First-principles data

rev-vdW-DF2 gives an ultrathin sheet of WNbS2Se2 (Cm) (1 layer) (remark: doubtful: it includes the strain energy of another functional's geometry) an E_f of -0.81 eV per atom.
PET-OMat-S (machine-learned potential) predicts that InAl3P2AsSb (Pmm2) has an E_f of -0.36 eV per atom.